Simulation summary

Crystal	Symmetry	System	Theory	Remark	Result
Fe$_{2}$Pd	I4/mmm, no. 139	-	DFT-PBE	-	ρ 9.111 g cm⁻³; average nearest-neighbor distance 2.617 Å; a-axis lattice constant 2.646 Å; lattice parameter c 11.36 Å; average nearest-neighbor distance around Pd (CN = 14) 2.828 Å
Ba6PNBi2	P-3m1	1 + 1 superlattice	DFT-PBE	-	cell volume per atom 39.9 Å³/atom
NaLiTaNbO6	R3	1 + 1 superlattice	HSE06@PBE	-	theoretical electronic band gap 5.25 eV
BiSbSTe2	-	sheet, two layers, parallel, Te over Te	PBE+D3(BJ)	doubtful	E$_{vac}$ − E$_{VBM}$ 5.90 eV
ordered Fe$_{2}$SbTe$_{0.5}$Se$_{0.5}$	P$\bar{6}$m2, no. 187	1 + 1 superlattice	DFT (LDA)	-	N(E) within ~0.4 eV of E$_{F}$ 1.005 states/eV per atom; spin polarization P close to the Fermi level -29.95 %; maximum local spin moment 1.510 μB
InBNSb	R3m	-	DFT-r2SCAN	-	cell volume per atom 17.3 Å³/atom
Hg$_{2}$CdZnMg$_{2}$Te$_{6}$	Pmn2$_{1}$, no. 31	2 + 2 superlattice	DFT-r2SCAN	-	heat of formation -0.59 eV/atom
MoNbAs$_{2}$	P2$_{1}$/m, no. 11	-	TPSS	doubtful: it includes the strain energy of another functional's geometry	heat of formation -0.43 eV/atom